Simulation summary

When the etch step (*Si)2(*SiH)Si(OCH3) + HF(g) → (*Si)2SiF(OCH3) + *SiH2 (HF breaking the Si-Si dimer bond) on H/Si(100)-(2×1) with H-Si-Si-H dimers (in-plane cell area of 1.18 nm²) is calculated with HSE06-D3(BJ)//r2SCAN+rVV10 with a ωB97M-V cluster correction (remark: not checked against measurements), the adsorption energy before reaction (negative if bound) is -0.43 eV and the reaction energy (from the separated reactants to the product) is -1.56 eV.
When the reaction O-H* + SiHMe(OEt)2 → O-SiHMe(OEt)* + EtOH (first ligand exchange) on a-SiO$_2$ with 4.1 OH/nm² (surface supercell of 1.45 nm²) is calculated with r2SCAN+rVV10 (remark: not checked against measurements; one patch of a glass that a learned potential made), the adsorption energy before reaction (negative if bound) is -1.25 eV, the reaction energy (from the separated reactants to the separated products) is -0.71 eV, the reaction energy (from the separated reactants to the separated products, at the best site found) is -0.87 eV, the reaction energy (from the separated reactants to the adsorbed products, before desorption) is -1.25 eV and the desorption energy of the gaseous product is 0.55 eV.